Computed values

Ru(0001) (clean surface), inhibitor layer of butanethiol (bound by BuSH → C4H9S* + ½ H2), in-plane cell area 1.57 nm² by rev-vdW-DF2//r2SCAN+rVV10 (remark: r2SCAN+rVV10 missed its lab check on layers' densities and losses) -> areal density at saturation (limit: no sites left, or further molecules bound more than 2.0 eV less strongly than the first) 5.7 molecules per nm²
amorphous SiO2 with 4.1 OH per nm², inhibitor layer of dichlorodimethylsilane (bound by SiMe2Cl2 + H* → SiC2H6Cl* + HCl), 1.45 nm² cell by optB88-vdW//r2SCAN+rVV10 (remark: r2SCAN+rVV10 missed its lab check on layers' densities and losses; one patch of a glass that a learned potential made; the slab has a lower form; this layer may not form) -> areal density at saturation (limit: no sites left, or further molecules bound more than 0.7 eV less strongly than the first) 2.8 molecules per nm²
amorphous HfO2 with 6.7 OH/nm², inhibitor layer of diethyl disulfide (bound by Et2S2 → Et2S2*), in-plane cell area 1.19 nm² by optB88-vdW//r2SCAN+rVV10 (remark: r2SCAN+rVV10 missed its lab check on layers' densities and losses; one more molecule would fit; one patch of a glass that a learned potential made; this layer may not form) -> areal density at saturation (limit: no sites left, or further molecules bound more than 0.5 eV less strongly than the first) 0.8 molecules per nm²
amorphous Al2O3 with 7.2 OH/nm², inhibitor layer of acetic acid (bound by AcOH + OH* → C2H3O2* + H2O), in-plane cell area 1.11 nm² by rev-vdW-DF2//r2SCAN+rVV10 (remark: r2SCAN+rVV10 missed its lab check on layers' densities and losses; one patch of a glass that a learned potential made; the full layer is unfavourable at 200 °C and 100 Pa; the slab has a lower form) -> areal density at saturation (limit: no sites left, or further molecules bound more than 1.1 eV less strongly than the first) 5.4 molecules per nm²